DFT results

Q: What does r2SCAN+rVV10 give for a surface Sn atom (bonded to F and 5 O; 1.9 Å below the surface's top heavy atom; one of 6 alike) of fluorinated rutile SnO2(110) surface (4.7 terminal F/nm², 4.7 bridging F/nm²)?
A: The bond length d(Sn-F) is 1.90 Å and the bond length d(Sn-O) is 2.09 Å.